Task: estimate the r2SCAN meta-GGA result for KCuPdF6 in Pmmm.
Answer: ρ_calc 4.17 g/cm^3, energy relative to competing phases 48 meV/atom, cohesive energy E_c 3.53 eV atom⁻¹ and N(E_F) 0.12 per eV per atom

Task: estimate the r2SCAN meta-GGA result for Zr2B2P in P-6m2.
Answer: bulk modulus K 191 GPa

Q: What does r2SCAN+rVV10 give for Pb2FeRuO6 in R3?
A: The volume per atom is 12.2 Å³/atom.

Q: What does GGA-PBE give for GeS2 in Pmc21?
A: The calculated band gap is 1.26 eV.
Experiment gives GeS2 (amorphous) an optical gap of 3.07 eV.

Q: What does r2SCAN meta-GGA give for Y2Rh3Si5 in C2/c?
A: The magnetic moment is 0.00 μB/atom.

Task: estimate the r2SCAN meta-GGA result for BaBr6 in C2/c.
Answer: bulk modulus K 12 GPa

Task: estimate the GGA-PBE result for Pd13Ga5 in C2/m.
Answer: volume per atom 15.1 Å³/atom

Q: What does r2SCANh give for KAsTeO6 in P312?
A: The ΔE_f is -1.40 eV atom⁻¹.

Q: What does GGA-PBE give for half-Heusler HfPtGe?
A: The ρ_calc is 12.55 g/cm^3, the energy relative to competing phases is -176 meV/atom and the cohesive energy E_c is 6.18 eV atom⁻¹.

Q: What does r2SCAN+U give for MnZrF6 in P42/m?
A: The volume per atom is 11.8 Å³/atom.

Q: What does GGA-PBE give for CsCu3Se2 in P-3m1?
A: The ΔE_f is -0.46 eV atom⁻¹.

Task: estimate the r2SCAN+rVV10 result for Bi2SF4 in R-3m.
Answer: ΔE_f -2.08 eV atom⁻¹

Task: estimate the r2SCAN meta-GGA result for LiCr2RuO6 in R3.
Answer: ΔE_f -1.94 eV atom⁻¹

Task: estimate the r2SCAN+rVV10 result for Dy2S3 in R-3c.
Answer: ρ_calc 5.60 g/cm^3 and energy relative to competing phases 37 meV/atom
When Dy2S3 (phase not stated) is measured, the density is 6.54 g/cm³.

Task: estimate the HSE06+D3 result for SbAsTeSe2 in R3m.
Answer: volume per atom 24.9 Å³/atom

Task: estimate the GGA-PBE result for Fe2SeI4 in C2.
Answer: energy gain of the most stable altermagnetic configuration over the lowest non-altermagnetic one 3.7 meV per magnetic atom, average AM spin splitting 0.059 eV and largest altermagnetic splitting between spin-up and spin-down bands 0.37 eV